{"compound": "amorphous InGaZnO4", "system": "O atom (neighbours Ga at 1.85 Å (which has 4 O), Ga at 1.98 Å (5 O), In at 2.25 Å (5 O); 2.39 Å from the defect) at an O vacancy (charge +2; the missing O was bonded to 2 Ga and 1 Zn; nearest metals Zn at 2.1 Å, Ga at 2.4 Å, Zn at 2.9 Å, Ga at 2.9 Å and In at 3.1 Å)", "method": "r2SCAN with a full core hole", "remark": "such values missed their lab check; a learned potential made the glass", "shift of the onset of the O K-edge absorption (relative to the same atom without the defect) [eV]": -0.08, "shift of the centroid of the O K-edge absorption (relative to the same atom without the defect) [eV]": -0.66}